According to PBEsol+SOC, BaPbUCoO6 (No. 216) (remark: doubtful: the cell and its end members may not have kept one structure) has a ΔH_mix relative to Ba2UCoO6 (Fm-3m) and Pb2UCoO6 (Fm-3m) of -0.540 meV atom⁻¹.